1. LuScS$_{2}$Br$_{2}$, isolated sheet: HSE electron affinity (EA) 4.08 eV
2. orthorhombic AgCNS in Pnnm, Te substituting for Ag, 1 in 8: GGA-PBEsol average distance from the impurity site to its closest neighbour 2.078 Å, per-atom volume change ΔV/V$_{0}$ 2.309 %
3. cobaltite (cobalt sulfarsenide), (010) slab, t$_{film}$ = 16.5 Å: r²SCAN+rVV10 surface energy 1.68 J/m²
4. Co$_{3}$CuAl$_{4}$ in P4/mmm: r²SCAN+SOC near-Fermi-level density of states (DOS, window half-width ≈ 0.4 eV) 0.379 states/eV per atom
5. C15 YCo$_{2}$, Lu$_\text{Y}$ defect, sublattice concentration 1/8: SOGGA11 near-Fermi-level density of states (DOS, window half-width ≈ 0.4 eV) 1.360 states/eV per atom, spin polarisation of the electronic states near the Fermi level -49.93 %, total magnetic moment per cell 14.86 μ_B, largest single-site spin moment (m$_{max}$) 1.088 μ_B
6. In$_{2}$GaAl$_{4}$P$_{7}$ in Imm2, Ga$_\text{P}^{0}$ defect (next to 4 Al), vs. pure elements, 28 atoms/cell: HSE (remark: doubtful: it includes the strain energy of another functional's geometry) E$_{form}$ 3.94 eV
7. YAP (yttrium orthoaluminate), Ge$_\text{O}$ defect (5-fold site), sublattice concentration 1/24: AM05 (remark: doubtful: it includes the strain energy of another functional's geometry) energy of substitution 12.33 eV
8. Co$_{4}$Cu$_{3}$NiP$_{4}$ in I$\bar{4}$2m: PET-OMat-S (machine-learned potential) bulk modulus 181 GPa
9. Sr$_{2}$AgCu$_{3}$P$_{4}$ in P$\bar{4}$m2, Cu$_\text{P}^{0}$ defect (site 1 of 3), vs. pure elements, 30 atoms/cell: GGA-PBEsol (remark: doubtful: it relaxed to a cell whose proportions differ from the given one's by over 8%) E$_{form}$ 0.53 eV
10. RbAuCdS2 in Pcca: DD-RSH-CAM computed maximum gap around the Fermi energy 3.762 eV, computed HOMO-LUMO energy gap ΔE$_{HL}$ 3.762 eV; vs lab value: RbAuCdS2 (orthorhombic): band gap = 2.81 eV
11. Ba$_{3}$Nb$_{4}$O$_{12}$ in Im$\bar{3}$m, K$_\text{Ba}$ defect, sublattice concentration 1/6: BLYP near-Fermi-level density of states (DOS, window half-width ≈ 0.4 eV) 0.160 states/eV per atom
12. Mg$_{2}$Pd$_{2}$Ga$_{3}$, (001) surface slab, around 12 Å in thickness, indices relative to the ordered structure's axes, outermost Ga exchanged for Zn: HSE vacuum work function 3.87 eV
13. CaNb$_{2}$Pt$_{2}$ in Fmmm: GGA-PBEsol bulk modulus 128 GPa
14. chromium nitride (CrN) in I4/mmm, Pb$_\text{Cr}$ defect, sublattice concentration 1/16: GGA-PBEsol near-Fermi-level density of states (DOS, window half-width ≈ 0.4 eV) 0.637 states/eV per atom, spin polarisation of the electronic states near the Fermi level 6.78 %, total magnetic moment per cell 2.654 μ_B, largest single-site spin moment (m$_{max}$) 2.124 μ_B
15. Ge$_{5}$Si$_{2}$ in Imma, V$_\text{Ge}^{0}$ defect (site 1 of 3), Si-rich limit, 28-atom supercell: PET-MAD-S 1.6 (machine-learned potential) (remark: doubtful: a label or description may not fit the structure that was computed) E$_{form}$ 2.60 eV
16. MnBiO$_{4}$ in Cmmm, (010) slab, t$_{film}$ = 10.1 Å: GGA-PBEsol magnetization M 0.44 μ_B/atom